Simulation summary

Within GGA-PBEsol, Cs2NaCrI6 (P-3m1) is found to have a formation energy of -1.2 eV/atom.
Ba₂AgLiTe₂F₂ (P-4m2, No. 115) was studied in r²SCAN, where its formation energy equals -2.4 eV/atom.
Within GGA-PBEsol, CoIr2Ge4 (C2/m) is found to have a formation energy of -0.3 eV/atom.
the Co-Au-Ni compound Co₂Au₆Ni (Fmmm, No. 69) was studied in N12 (remark: doubtful: it includes the strain energy of another functional's geometry), where its formation energy equals 0.2 eV/atom.
Within SCAN, In4AlP4Sb (R3m) (remark: doubtful: it includes the strain energy of another functional's geometry) is found to have a formation energy of -0.3 eV/atom.
the barium lead hafnium oxide BaPbHf₂O₆ (Pmm2, No. 25) was studied in r²SCAN, where its formation energy equals -3.3 eV/atom.
Tl2CdPbS4 (P4/nbm) was studied in HSE (remark: doubtful: it includes the strain energy of another functional's geometry), where its formation energy equals -0.3 eV/atom.
Within r2SCAN+rVV10, LaH₂Cl (R-3m, No. 166) is found to have a formation energy of -1.5 eV/atom.
Within RPA@r2SCAN, the Ta-Au-Al compound Ta₂AuAl (I4/mmm, No. 139) is found to have a formation energy of -0.2 eV/atom.
Within MACE-MPA-0 (machine-learned potential), AlB₄As₅ (Imm2, No. 44) is found to have a formation energy of 0.0 eV/atom.
the Cu-Ag-Ga compound Cu₄AgGa (Cmmm, No. 65) was studied in HSE, where its formation energy equals 0.0 eV/atom.
the Ta-Nb-Ni-Al compound TaNb₂Ni₂Al₇ (Cm, No. 8) was studied in DFT-LDA (remark: doubtful: it includes the strain energy of another functional's geometry), where its formation energy equals -0.3 eV/atom.
Within OFR2, the yttrium lutetium chromium oxide YLuCr₂O₈ (I-4m2, No. 119) (moments aligned ferromagnetically) (remark: doubtful: it includes the strain energy of another functional's geometry) is found to have a formation energy of -2.7 eV/atom.
Within PET-OMat-S (machine-learned potential), hexagonal cesium vanadium trichloride (P6₃/mmc, No. 194) is found to have a formation energy of -1.7 eV/atom.
Ca4TiRuO8 (Cmmm) was studied in r²SCAN, where its formation energy equals -2.9 eV/atom.
Within DFT-LDA, VTeS (P2/m, No. 10) (moments aligned ferromagnetically) (remark: doubtful: it includes the strain energy of another functional's geometry) is found to have a formation energy of -0.7 eV/atom.